DFT results

Within DFT-r2SCAN, Fe4GaAl5 in Pmmm (remark: has imaginary modes) is found to have a phonon ω$_{min}$ (imaginary modes negative) of -39 cm⁻¹ and a highest phonon frequency ω$_{max}$ of 419 cm⁻¹.
Within HSE06 + spin-orbit coupling, holes in SrMg2O3 in Immm is found to have an absolute Seebeck coefficient S(T = 600 K) at doping level N = 1e+18 cm⁻³ of 634 μV/K, an absolute Seebeck coefficient S(T = 600 K) at doping level N = 1e+19 cm⁻³ of 437 μV/K, an absolute Seebeck coefficient S(T = 600 K) at doping level N = 1e+20 cm⁻³ of 251 μV/K and an absolute Seebeck coefficient S(T = 600 K) at doping level N = 1e+21 cm⁻³ of 139 μV/K.